Calculated properties

Q: What does ωB97M-V//ωB97X-D3(BJ) give for the gas-phase dissociation n-C3F7 → C3F6 + F (parent molecule: heptafluoropropyl radical) (remark: not checked against measurements)?
A: The dissociation energy at 0 K is 2.51 eV.

Task: estimate the RPBE on rescaled rev-vdW-DF2 geometries result for outward diffusion of H at the Ru/Si-terminated CsCl-type RuSi(110) surface (1.4 H/nm², subsurface (≤ 2.15 Å deep) → surface, most stable site of each) (remark: not checked against measurements).
Answer: overall ΔE‡ (no ZPE correction) 0.03 eV

Q: What does HSE06 hybrid DFT give for the (V_Al–V_O) defect complex in theta-Al2O3 (charge +1, spin 1, on the Al site with 4 O at a mean 1.77 Å and the O site with 3 Al at a mean 1.83 Å, about C1 symmetry, nucleus: O with 3 Al at 1.79 to 1.93 Å, 3.07 Å from the atom with the most spin)?
A: The ¹⁷O principal hyperfine coupling constant (smallest in magnitude) is 14.9 MHz, the intermediate-magnitude principal value of the ¹⁷O hyperfine tensor is 15.6 MHz, the oxygen-17 hyperfine interaction tensor eigenvalue farthest from zero is -106 MHz and the A_iso^core(¹⁷O) is 34.2 MHz.

Q: What does r2SCAN meta-GGA give for H trapped at a vacancy of Al in Al3Sc (#221) (H with 1 Al and 2 Sc neighbors, including Al vacancy formation, chemical potentials from gaseous H2 for H and the pure element for Al) (remark: not checked against measurements)?
A: The dissolution energy neglecting zero-point vibrations is 1.60 eV and the ZPE-corrected solution energy is 1.62 eV.

Q: What does r2SCAN+rVV10 give for a C atom (bonded to 3 H and Sn) of gaseous tris(dimethylamido)(methyl)tin (SnMe(NMe2)3) (isolated-molecule calculation)?
A: The C–H bond length is 1.09 Å and the C–Sn bond length is 2.14 Å.

Q: What does TASK give for interstitial H near the interface of HfO2/SiO2 on Si(001) (0.2 Å into the Si from interface 1, the upper (001) face of Si against SiO2, bonded to 2 Si at charge +1, bonded to 1 Si at charge -1) (remark: one site in one model; the same calculation in HSE06 missed its lab check)?
A: The effective correlation energy U_eff at charge state 0 is 0.00 eV.

Q: What does r2SCAN+rVV10 give for polar orthorhombic (Pca21) HfO2 with Gd on 6.25% of the cation sites and compensating vacancies on 1.56% of the O sites ((111) epitaxial film, +2% biaxial strain, alloy modeled by one Hf30Gd2O63 SQS)?
A: The crystal density is 10.095 g/cm^3 and the effective polar phonon frequency is 275 cm⁻¹.

Q: What does scalar-relativistic MP2 give for an isolated pair of neutral Cu and Xe atoms (lowest electronic state found, relative to the separate atoms) (remark: not checked against measurements)?
A: The interaction potential at an internuclear distance of 2.2 Å is 0.596 eV, the interaction potential at an internuclear distance of 2.4 Å is 0.226 eV and the interaction potential at an internuclear distance of 2.6 Å is 0.099 eV.

Task: estimate the DD-r2SCAN result for Al on Ga's site next to a vacancy of O in InGaZnO4 (P2/m) (with its cations ordered, on the O site with 1 Ga + 3 In neighbours at a mean 2.15 Å, net spin 1 μB at charge +1 and 0 μB at charge 0, in a metastable form at charge 0) (remark: one charge is never the lowest (negative U); the pair isn't bound at some charges; such values missed their lab check).
Answer: E_opt (vertical), electron photoionization to the conduction band from charge 0 1.63 eV and vertical emission energy for radiative capture of a hole by the defect in charge state 0 2.45 eV

Q: What does PBE0-D3(BJ) give for the gas-phase reaction RhCl(CO)2 → RhCl(CO) + CO?
A: The Rh-C bond length to the leaving ligand in the reactant is 1.854 Å, the overall Wiberg-Mayer bond order between the leaving ligand and the rest of the complex is 0.97, the relaxed force constant of the breaking bond is 308 N/m, the atoms-in-molecules (AIM) charge on the leaving ligand in the reactant is -0.08 e and the De (frozen fragment geometries) is 254 kJ mol⁻¹.

Q: What does PBE0-D3(BJ)//ωB97X-D3(BJ) give for the gas-phase dissociative electron attachment e⁻ + Zr(OiPr)4 → Zr(OiPr)3⁻ + OiPr (remark: not checked against measurements)?
A: The thermochemical threshold at 0 K is 4.58 eV.

Task: estimate the r2SCAN+rVV10 result for HfO2 with the monoclinic P21/c structure, Ca acceptors on 3.12% of the cation sublattice, O-site vacancies (1.56%) providing charge compensation (Hf31CaO63 SQS supercell, one configuration, matched to the polar phase's (001) plane at +2% biaxial strain, own lowest-energy orientation).
Answer: mean BEC of Ca 2.54 e, mean BEC of Hf 5.11 e and mean BEC of O -2.55 e

Q: What does PBE0-D3(BJ) give for the gas-phase reaction WEt6 + H2O → WEt5(OH) + C2H6?
A: The magnitude of the imaginary frequency at the transition state is 1230 cm⁻¹, the d(O-H) of the breaking bond in the transition state is 1.212 Å, the d(W-C) of the breaking bond in the transition state is 2.503 Å, the dTS(C-H), forming bond is 1.405 Å and the dTS(W-O), forming bond is 2.222 Å.

Task: estimate the ωB97M(2) with measured sublimation enthalpies and rev-vdW-DF2's formation energy of the solid result for the reaction Co(acac)3(g) + 2 SiH3N(CH3)2(g) → CoSi2(s) + 2 HN(CH3)2(g) + 2 CH3CCH(g) + 3 CH2CO(g) + 3 CO(g) + 11/2 H2(g) (acac: acetylacetonate) (remark: the same calculation in ωB97M-V missed its lab check).
Answer: ΔH_rxn(298 K) 10.58 eV

Task: estimate the scalar-relativistic CCSD(T) result for a single gas-phase pair of neutral S and Sr atoms (lowest state found, impact parameter b = 0, vs. Ecm) (remark: not checked against measurements).
Answer: minimum interatomic separation R_min in a collision at 1000 eV 0.530 Å and minimum interatomic separation R_min in a collision at 3000 eV 0.3541 Å

Task: estimate the scalar-relativistic LDA result for a single gas-phase pair of neutral Ca and Hg atoms (zero of energy at infinitely separated atoms, lowest electronic state obtained) (remark: not checked against measurements).
Answer: interaction potential at an internuclear distance of 0.3 Å 9103.6 eV, interaction potential at an internuclear distance of 0.35 Å 6117.2 eV, interaction potential at an internuclear distance of 0.4 Å 4218.6 eV, interaction potential at an internuclear distance of 0.45 Å 2983.7 eV, interaction potential at an internuclear distance of 0.5 Å 2169.1 eV and interaction potential at an internuclear distance of 0.6 Å 1223.9 eV